Computed values

According to DFT-PBEsol, hafnium(IV) silicate [No. 65] (remark: doubtful: it includes the strain energy of another functional's geometry) has a ΔHf of -3.06 eV per atom. In experiments on HfSiO4 (hafnon (zircon structure), I41/amd), the formation enthalpy is -2050.6 kJ/mol, or -3.5422 eV/atom (298 K, drop solution calorimetry).